Computed values

PW6B95-D3(BJ)//ωB97X-D3(BJ) run on gas-phase protolysis Ti(CH3CH(CH3)O)4 + N2H4 → Ti(CH3CH(CH3)O)3(NH2NH) + CH3CH(CH3)OH (remark: the same calculation in ωB97M-V missed its lab check on activation energies; the saddle lies below the separated products) finished: activation enthalpy at 298 K (from separated reactants, singlet path) = 35.9 kJ/mol
BEEF-vdW on rescaled rev-vdW-DF2 geometries run on Nb in place of one Ti atom 0.4 Å below the Si/Ti-terminated TiSi(210) surface, axes b < c < a (remark: the same calculation in rev-vdW-DF2 missed its lab check on pure metals) finished: substitution energy (Nb taken from solid Nb, Ti returned to solid Ti) = 0.36 eV, segregation energy (from the like site 5.1 Å deep, negative if this site is favored) = 0.16 eV
r2SCAN run on amorphous In-Ga-Zn-O (In:Ga:Zn = 1:3:6), 7 In atoms, defect-free, quenched sample 5 (remark: not checked against measurements; a learned potential made the glass) finished: mean initial-state In 1s binding-energy shift (of the 3 bonded to 5 O, relative to the mean of all) = -0.09 eV, mean initial-state In 1s binding-energy shift (of the 4 bonded to 6 O, relative to the mean of all) = 0.07 eV
r²SCAN-D4/SMD//B3LYP-D4 run on aqueous cleavage of the Ge-O bond of Ge(GeH3)2(OH)-OGeH3 (a cluster model of germanium's native oxide) by F⁻, 3 further explicit waters, etchant at 1 mol/L, associative path (remark: this method missed its lab check) finished: Gibbs energy barrier at 25 °C (largest rise from the reactants or any minimum reached first) = 65.3 kJ/mol, log10 of the Eyring rate per bond in s⁻¹ (25 °C, 1 mol/L of etchant) = 1.4